Simulation summary

With BEEF-vdW, we obtain for a 2D slab of Bi₄Sb₂SeTe₈ (Cm) (number of layers: 2) (remark: doubtful) an electron affinity of 4.76 eV. Calculations on a (001) slab of Cs₂PuO₂Cl₄ (cesium plutonyl chloride) (C2/m) (thickness t = 17.7 Å) with PBEsol yield an electron affinity of 5.41 eV.